Computed values

[PBEsol] Nb7C2N5 (Immm): density of states within about 0.4 eV of the Fermi level = 0.433 states/eV per atom
[BLYP] TiHf5C2N4 (C2/m): density of states within about 0.4 eV of the Fermi level = 0.290 states/eV per atom
[r2SCAN] Sc6As4SeS (C2): density of states within about 0.4 eV of the Fermi level = 0.327 states/eV per atom
[HSE06] Ta2Ca3O3Se4 (P63) (remark: doubtful: the average over energy may be far from the value at the Fermi level itself, and can even change the other way): density of states within about 0.4 eV of the Fermi level = 0.223 states/eV per atom
[mBEEF] EuHg (R-3m): density of states within about 0.4 eV of the Fermi level = 1.999 states/eV per atom, spin polarisation near the Fermi level = 68.04 %, largest spin moment on one atom = 6.851 μB
[HSE06] Al8Cu3Nb (C222), pressurized to 12 GPa: density of states within about 0.4 eV of the Fermi level = 0.224 states/eV per atom
[PBEsol] La2SbSe (P4/mmm): density of states within about 0.4 eV of the Fermi level = 0.437 states/eV per atom
[MN12-L] Ni4Y3As4 (Immm): density of states within about 0.4 eV of the Fermi level = 0.490 states/eV per atom
[r2SCAN] VMn3Ag3Te8 (R-3m): density of states within about 0.4 eV of the Fermi level = 0.426 states/eV per atom, spin polarisation near the Fermi level = 71.46 %, shear modulus (Hill average) = 17.04 GPa, Young's modulus (Hill average) = 45.82 GPa, elastic constant C11 = 74.61 GPa, elastic constant C12 = 31.85 GPa
[PBEsol] Co5RuMoW (C2), [010] axis strained uniaxially by -0.8%: density of states within about 0.4 eV of the Fermi level = 0.899 states/eV per atom, energy relative to the unstrained cell = 1.012 meV/atom, uniaxial stress, positive in tension = -3.510 GPa
[r2SCAN] Ag3Pd3CaSr2Ba3 (C2): density of states within about 0.4 eV of the Fermi level = 0.483 states/eV per atom
[r2SCAN] Cu2Cr (I4/mmm): density of states within about 0.4 eV of the Fermi level = 0.364 states/eV per atom, largest spin moment on one atom = 3.383 μB
[r2SCAN] In6CuCoPd8 (I4/mmm): density of states within about 0.4 eV of the Fermi level = 0.381 states/eV per atom, spin polarisation near the Fermi level = -13.69 %, largest spin moment on one atom = 2.158 μB
[LDA] Zr3Ti2S7Se3 (P3m1): density of states within about 0.4 eV of the Fermi level = 0.286 states/eV per atom
[optB88-vdW] ReMoS2Te2 (Cm), +1.2% shear, axes [001] and [010]: density of states within about 0.4 eV of the Fermi level = 0.268 states/eV per atom
[WC] PtSnS2Te2 (Imm2), [010] axis strained uniaxially by +2%: density of states within about 0.4 eV of the Fermi level = 0.256 states/eV per atom